Calculations on Cl at the symmetric Σ3 (111)[1-10] tilt GB in body-centered cubic Mo (Mo-site substitution, solute areal density 5.82 nm⁻²) with PBEsol + Landauer transport (remark: the same calculation in r2SCAN missed its lab check on pure metals' clean boundaries; the solute changed the boundary's structure; may not be converged) yield an excess specific resistance relative to the clean boundary of 0.483 fΩ m², a specific resistance (resistance × area) of 1.26 fΩ m², a mean electron reflectivity of 61.0 % and an area-normalized Landauer conductance of 0.4863 ×10¹⁵ S/m². Calculations on Mo in the Σ = 5 (310) symmetric tilt boundary of fcc Cu, tilt axis [001] (Cu-site substitution, solute areal density 2.47 nm⁻²) with PBEsol + Landauer transport (remark: the same calculation in r2SCAN missed its lab check on pure metals' clean boundaries; what a magnetic solute adds depends strongly on the functional; the functionals differ on the solute's moment; may not be converged; its magnetic state is unsure) yield an excess specific resistance relative to the clean boundary of 0.496 fΩ m², a specific resistance (resistance × area) of 0.647 fΩ m², a mean electron reflectivity of 42.6 % and an area-normalized Landauer conductance of 0.6586 ×10¹⁵ S/m². Calculations on Mg at the symmetric Σ7 (21-30)[0001] tilt GB in hexagonal close-packed Ru (Ru-site substitution, solute areal density 1.64 nm⁻²) with LAK + Landauer transport (remark: the same calculation in r2SCAN missed its lab check on pure metals' clean boundaries; may not be converged) yield an excess specific resistance relative to the clean boundary of 0.162 fΩ m², a specific resistance (resistance × area) of 0.741 fΩ m², a mean electron reflectivity of 52.1 % and an area-normalized Landauer conductance of 0.7037 ×10¹⁵ S/m².